DFT results

## bare Si(001)-2×1 surface, reaction Si2Cl6(g) → Si2Cl5* + Cl* (dissociative adsorption; the two halves go to the two atoms of one dimer) at whichever two nearby dimer atoms give the lowest path (bare Si and bare Si), 2.36 nm² surface cell
r2SCAN+rVV10 results
r(Si-Si), bond formed, in the product geometry: 2.35 Å
new Cl-Si bond length in the product: 2.07 Å